{"formula": "stannite-type Cu2CoSiS4", "case": "at 10 GPa", "xc": "HSE06", "magnetization M [Bohr magnetons per atom]": 0.00}
{"formula": "MoFe2B4", "sg": "Immm", "xc": "WC", "magnetization M [Bohr magnetons per atom]": 0.21}
{"formula": "VF3", "sg": "R-3c, #167", "xc": "LAK", "magnetization M [Bohr magnetons per atom]": 0.50}
{"formula": "ScMnBC", "sg": "P4mm, #99", "xc": "PBEsol", "magnetization M [Bohr magnetons per atom]": 0.31}
{"formula": "Li3Co2NiO6", "sg": "C2/m, #12", "case": "-1.6% (001) biaxial strain", "xc": "PBEsol", "magnetization M [Bohr magnetons per atom]": 0.08}
{"formula": "FeCoSn2", "sg": "P6/mmm, #191", "case": "+3.6% (0001) biaxial strain", "xc": "PBEsol", "magnetization M [Bohr magnetons per atom]": 0.48}
{"formula": "NiBiSbTe4", "case": "two-dimensional (2D) nanosheet", "xc": "MS2", "magnetization M [Bohr magnetons per atom]": 0.28}
{"formula": "CrTaTe4", "sg": "P2/m", "xc": "LDA", "magnetization M [Bohr magnetons per atom]": 0.41}
{"formula": "CoAg", "sg": "P63/mmc, #194", "xc": "LDA", "magnetization M [Bohr magnetons per atom]": 0.80}
{"formula": "MnFeBr6", "sg": "R3, #146", "case": "+3.6% (0001) biaxial strain", "xc": "PBEsol", "magnetization M [Bohr magnetons per atom]": 0.12}
{"formula": "FeMnSSe", "sg": "R3m, #160", "case": "+2.4% (10-10) biaxial strain", "xc": "PBEsol", "magnetization M [Bohr magnetons per atom]": 1.25}
{"formula": "GdRhSb2", "sg": "P4/nmm, #129", "xc": "PBE+U", "magnetization M [Bohr magnetons per atom]": 0.00}
{"formula": "VWSe4", "sg": "P-6m2, #187", "xc": "PBE+D3(BJ)", "magnetization M [Bohr magnetons per atom]": 0.14}
{"formula": "Ru4GeSi", "sg": "P-6m2", "xc": "PBEsol", "magnetization M [Bohr magnetons per atom]": 0.21}
{"formula": "Y2Cr2Al2O9", "sg": "Pbam, #55", "xc": "PBE+U", "magnetization M [Bohr magnetons per atom]": 0.00}
{"formula": "HfNbTiO6", "sg": "Imm2, #44", "xc": "r2SCAN", "magnetization M [Bohr magnetons per atom]": 0.11}
{"formula": "TiReS2Se2", "sg": "P-6m2", "case": "-2.25% biaxial strain in the (0001) plane", "xc": "vdW-DF", "remark": "doubtful", "magnetization M [Bohr magnetons per atom]": 0.07}
{"formula": "MnFe2Au", "sg": "Pmm2, #25", "xc": "LDA (VWN)", "remark": "not the ground state", "magnetization M [Bohr magnetons per atom]": 2.13}
{"formula": "FePd", "sg": "Pm-3m, #221", "xc": "PBEsol", "remark": "not the ground state", "magnetization M [Bohr magnetons per atom]": 1.69, "expt.": "FePd (disordered fcc, Fm-3m): saturation moment per atom 1.5 μB (298 K, atomically disordered)"}
{"formula": "CsCl-type CoSi", "case": "lattice parameters set to CoAl values", "xc": "PBE", "magnetization M [Bohr magnetons per atom]": 0.34}
{"formula": "LaNiCoGe2", "sg": "I-4m2, #119", "xc": "RPBE", "magnetization M [Bohr magnetons per atom]": 0.28}
{"formula": "Ba2ZrVS6", "sg": "P-3m1, #164", "case": "lattice parameters set to Sr2ZrVS6 values", "xc": "optB86b-vdW", "magnetization M [Bohr magnetons per atom]": 0.05}
{"formula": "Ag4Cr3CoO8", "sg": "C2/m, #12", "xc": "PBE+U", "magnetization M [Bohr magnetons per atom]": 0.19}
{"formula": "Fe2ZnB2", "sg": "Cmmm", "xc": "PBE", "magnetization M [Bohr magnetons per atom]": 0.42}